Calculated properties

compound; space group; system; functional; ionisation energy [eV]
SnGeSe2; P21/m; 2D form, layer number N = 1; PBEsol; 4.81
indium(I) chloride (InCl); Cmcm; (0 0 1) surface, 11.3 Å thin film; PBE; 5.25